RPBE on rescaled rev-vdW-DF2 geometries run on single indium solute atom on a substitutional site 4.6 Å below the (100) surface of tungsten (remark: the same calculation in rev-vdW-DF2 missed its lab check on pure metals) finished: substitution energy (In taken from gaseous InH3 minus 3/2 H2, W returned to solid W) = 0.67 eV
RPBE on rescaled rev-vdW-DF2 geometries run on substitutional Ga at the Si site 3.0 Å below the Co/Si-terminated CoSi(100) surface (remark: the same calculation in rev-vdW-DF2 missed its lab check on pure metals; the clean slab may be magnetic) finished: substitution energy (Ga taken from gaseous GaH3 minus 3/2 H2, Si returned to solid Si) = -0.36 eV
BEEF-vdW on rescaled rev-vdW-DF2 geometries run on P-substituted NiAl(110) (one Al replaced in the terminating Al/Ni plane) (remark: the same calculation in rev-vdW-DF2 missed its lab check on pure metals) finished: substitution energy (P taken from gaseous PH3 minus 3/2 H2, Al returned to solid Al) = 0.03 eV, segregation energy (from the like site 4.2 Å deep, negative if this site is favored) = -1.04 eV
BEEF-vdW on rescaled rev-vdW-DF2 geometries run on substitutional Ge (Ru site, 0.2 Å deep) in Ru/Si-terminated RuSi(110) (CsCl prototype) (remark: the same calculation in rev-vdW-DF2 missed its lab check on pure metals) finished: substitution energy (Ge taken from solid Ge, Ru returned to solid Ru) = 1.72 eV, segregation energy (from the like site 4.2 Å deep, negative if this site is favored) = -2.43 eV
rev-vdW-DF2 run on stepped Rh(211) with one Rh atom at a depth of 4.5 Å replaced by Ti (remark: this method missed its lab check on pure metals) finished: substitution energy (Ti taken from solid Ti, Rh returned to solid Rh) = -2.25 eV
rev-vdW-DF2 run on stepped Mo(321) with one Mo atom at a depth of 0.7 Å replaced by N, N moves off-site on relaxation (remark: this method missed its lab check on pure metals; metastable, as the impurity lies lower away from the site) finished: substitution energy (N taken from gaseous NH3 minus 3/2 H2, Mo returned to solid Mo) = 0.35 eV, segregation energy (from the like site 4.0 Å deep, negative if this site is favored) = -1.86 eV
rev-vdW-DF2 run on Ru in place of one Co atom 0.7 Å below the Si-terminated CoSi2(111) surface (remark: this method missed its lab check on pure metals; the thin clean slab is slightly more stable with its upper planes slid) finished: substitution energy (Ru taken from solid Ru, Co returned to ferromagnetic solid Co) = 0.47 eV
rev-vdW-DF2 run on Ta in place of one Al atom 4.0 Å below the Al-terminated Al3Ta(110) surface (remark: this method missed its lab check on pure metals) finished: substitution energy (Ta taken from solid Ta, Al returned to solid Al) = 0.92 eV
BEEF-vdW on rescaled rev-vdW-DF2 geometries run on As in place of one Rh atom 0.2 Å below the Al/Rh-terminated RhAl(110) surface, As relaxes off the site (remark: the same calculation in rev-vdW-DF2 missed its lab check on pure metals) finished: substitution energy (As taken from gaseous AsH3 minus 3/2 H2, Rh returned to solid Rh) = 0.76 eV, segregation energy (from the like site 4.3 Å deep, negative if this site is favored) = -2.42 eV
rev-vdW-DF2 run on Ti in place of one Si atom in the top plane of the Si/Ti-terminated C54-TiSi2(131) surface, lattice parameters a < b < c (remark: this method missed its lab check on pure metals) finished: substitution energy (Ti taken from solid Ti, Si returned to solid Si) = 0.91 eV, segregation energy (from the like site 4.6 Å deep, negative if this site is favored) = 0.11 eV
r2SCAN+rVV10 on rescaled rev-vdW-DF2 geometries run on Zn_Ti defect 1.3 Å beneath the Al-terminated (110) surface of Al₃Ti, Zn moves off-site on relaxation (remark: the same calculation in rev-vdW-DF2 missed its lab check on pure metals) finished: substitution energy (Zn taken from solid Zn, Ti returned to solid Ti) = 1.90 eV, segregation energy (from the like site 4.0 Å deep, negative if this site is favored) = -0.05 eV
rev-vdW-DF2 run on Ge in place of one Sc atom 4.9 Å below the Al/Sc-terminated Al3Sc(111) surface (remark: this method missed its lab check on pure metals) finished: substitution energy (Ge taken from solid Ge, Sc returned to solid Sc) = 2.97 eV